First-principles data

| Compound | System | Theory | Remark | Result |
|---|---|---|---|---|
| m-ZrO₂ | Hf-on-Zr substitution complexed with a F-on-O substitution, charge 0, spin 1/2, on the O site with 3 Zr at a mean 2.09 Å, about C1 symmetry, nucleus: F with 1 Hf at 2.12 Å and 2 Zr at 2.23 to 2.29 Å, part of the defect, 2.23 Å from the atom with the most spin | DD-PBE0 on HSE06 geometries | - | isotropic part of the fluorine-19 hyperfine coupling 19.4 MHz; axial component b of the fluorine-19 hyperfine interaction (A∥ = a_iso + 2b) 22.7 MHz; net spin within the atom's Voronoi cell 0.045 electrons |
| SiH2Cl2 adsorbed on Si-terminated MnP-type RhSi(011) (axes b < a < c) precovered with 4.4 PF3 per nm² | slab cell with a surface area of 1.58 nm² | RPBE//rev-vdW-DF2 | the same calculation in rev-vdW-DF2 missed its lab check on clean surfaces; an adsorbed state may be short-lived | shift in adsorption energy vs. the clean surface (positive if weaker) -0.08 eV |